Simulation summary

r2SCAN+SOC run on Nb2B3 [C2/c], substitutional Hf on the Nb site (Hf_{Nb}) (12-fold site), 1 in 20 finished: density of states within about 0.4 eV of the Fermi level = 0.270 states/eV per atom
DFT (r2SCAN) run on ordered RuPdSb0.25As0.75 [P-43m] finished: density of states within about 0.4 eV of the Fermi level = 0.541 states/eV per atom, shear modulus (Hill average) = 60.91 GPa, Young's modulus (Hill average) = 164.4 GPa, energy of mixing from RuPdSb and RuPdAs in the F-43m structure = 11.32 meV/atom, Poisson's ratio (Hill average) = 0.349, longitudinal speed of sound in a polycrystal = 5.164 km/s
DFT-LDA run on Mn5Si3-type Y5Si3 finished: density of states within about 0.4 eV of the Fermi level = 0.682 states/eV per atom
r2SCAN+rVV10 run on ScMnFe4 [F-43m], neutral antisite Sc on the Fe sublattice (Sc_{Fe}), 24-atom cell finished: density of states within about 0.4 eV of the Fermi level = 0.959 states/eV per atom, spin polarisation near the Fermi level = -55.78 %, net spin moment of the cell = 47.05 μB, largest spin moment on one atom = 3.789 μB
optPBE-vdW run on Ti3Sn [Pm-3m], Sc substituting for Ti, 4.17% Sc finished: density of states within about 0.4 eV of the Fermi level = 1.503 states/eV per atom
DFT (PBEsol) run on BaPdZnSb2 [Cmme] finished: density of states within about 0.4 eV of the Fermi level = 0.295 states/eV per atom
rev-vdW-DF2 run on ZrNbSb [Pnma], neutral Sb vacancy, 24-atom cell finished: density of states within about 0.4 eV of the Fermi level = 0.626 states/eV per atom
hybrid DFT (HSE06) run on Ni2H [P-3m1] (remark: doubtful: the cells may be in different spin or electronic states, so their differences needn't come from the stated change) finished: density of states within about 0.4 eV of the Fermi level = 0.365 states/eV per atom, spin polarisation near the Fermi level = -57.43 %, largest spin moment on one atom = 0.809 μB
DFT (r2SCAN) run on WC-type ruthenium monoboride, substitutional Ag on the Ru site (Ag_{Ru}), 1 in 18 finished: density of states within about 0.4 eV of the Fermi level = 0.330 states/eV per atom
BEEF-vdW run on Mg2Au3Ag3 [Immm], Hg substituting for Au (14-fold site), 1 in 12 finished: density of states within about 0.4 eV of the Fermi level = 0.285 states/eV per atom
hybrid DFT (HSE06) run on Co2AuSi4 [R-3m], substitutional Li on the Au site (Li_{Au}), 1 in 4 finished: density of states within about 0.4 eV of the Fermi level = 0.294 states/eV per atom
DFT (r2SCAN) run on CuCo2Sn2 [P2/c] finished: density of states within about 0.4 eV of the Fermi level = 0.535 states/eV per atom, spin polarisation near the Fermi level = -15.68 %, largest spin moment on one atom = 0.974 μB
MS1 run on NiAs-type titanium monoselenide, substitutional Al on the Ti site (Al_{Ti}), 1 in 18 (remark: doubtful: the cells may differ in a second way, such as a distortion that only some of them made, so their differences needn't come from the stated change) finished: density of states within about 0.4 eV of the Fermi level = 0.712 states/eV per atom
hybrid DFT (HSE06) run on Pd5CuAl6 [P2/m] finished: density of states within about 0.4 eV of the Fermi level = 0.216 states/eV per atom
DFT (PBEsol) run on SrPuO4 [R-3m] (remark: doubtful) finished: density of states within about 0.4 eV of the Fermi level = 0.634 states/eV per atom, spin polarisation near the Fermi level = 100 %
DFT (PBEsol) run on Co3Ag2Cu2 [R3m] finished: density of states within about 0.4 eV of the Fermi level = 0.765 states/eV per atom, spin polarisation near the Fermi level = -58.28 %, largest spin moment on one atom = 1.712 μB
DFT (r2SCAN) run on La4AgZn2Al [R-3m] finished: density of states within about 0.4 eV of the Fermi level = 0.893 states/eV per atom
hybrid DFT (HSE06) run on W2MoAl8 [C2/m], substitutional Cd on the Al site (Cd_{Al}) (next to 7 Al and 5 W), 1 in 24 finished: density of states within about 0.4 eV of the Fermi level = 0.173 states/eV per atom
vdW-DF2 run on TiCu4ZnAl2 [P4/mmm] finished: density of states within about 0.4 eV of the Fermi level = 0.409 states/eV per atom
hybrid DFT (HSE06) run on Y2TiPd9 [P4/mmm], neutral antisite Pd on the Y sublattice (Pd_{Y}), 24-atom cell finished: density of states within about 0.4 eV of the Fermi level = 0.317 states/eV per atom
DFT (PBEsol) run on Heusler ZrNi2Ga [Fm-3m] finished: density of states within about 0.4 eV of the Fermi level = 0.721 states/eV per atom
DFT (r2SCAN) run on ordered Zr0.2Ti0.8Se2 [P-3m1], neutral Se monovacancy (V_{Se}) (site 3 of 5), 45-atom cell finished: density of states within about 0.4 eV of the Fermi level = 0.392 states/eV per atom
TASK run on Zr4N5 [C2/m] finished: density of states within about 0.4 eV of the Fermi level = 0.196 states/eV per atom
hybrid DFT (HSE06) run on Mg9In2Al [P4/mmm], neutral antisite Al on the In sublattice (Al_{In}), 48-atom cell finished: density of states within about 0.4 eV of the Fermi level = 0.352 states/eV per atom
DFT (PBEsol) run on FeMn2S4 [Cm], neutral Mn monovacancy (V_{Mn}) (4-fold site), 28-atom cell finished: density of states within about 0.4 eV of the Fermi level = 0.656 states/eV per atom, spin polarisation near the Fermi level = 39.15 %, net spin moment of the cell = 2.886 μB, largest spin moment on one atom = 3.530 μB
hybrid DFT (HSE06) run on Cu13Zn3 [P-6m2] finished: density of states within about 0.4 eV of the Fermi level = 0.219 states/eV per atom
DFT (PBEsol) run on Sr5Ag2Zn [Fmmm], substitutional Y on the Sr site (Y_{Sr}) (9-fold site), 1 in 20 finished: density of states within about 0.4 eV of the Fermi level = 0.843 states/eV per atom
DFT-LDA run on AuSn3 [C2], neutral antisite Sn on the Au sublattice (Sn_{Au}), 32-atom cell finished: density of states within about 0.4 eV of the Fermi level = 0.457 states/eV per atom
AM05 run on PdGaF6 [P-1] finished: density of states within about 0.4 eV of the Fermi level = 0.421 states/eV per atom
hybrid DFT (HSE06) run on ordered Ga1.5Al1.5N2As [P3m1], substitutional Sn on the Al site (Sn_{Al}) (next to 3 N), 1 in 9 finished: density of states within about 0.4 eV of the Fermi level = 0.067 states/eV per atom
HSEsol run on Zr2FeAl3 [R-3m], neutral Fe monovacancy (V_{Fe}), 24-atom cell finished: density of states within about 0.4 eV of the Fermi level = 0.477 states/eV per atom, spin polarisation near the Fermi level = 16.93 %, net spin moment of the cell = 6.64 μB, largest spin moment on one atom = 3.079 μB
BLYP run on AlB2-type zirconium diboride [P6/mmm], substitutional Ag on the Zr site (Ag_{Zr}), 1 in 8 finished: density of states within about 0.4 eV of the Fermi level = 0.164 states/eV per atom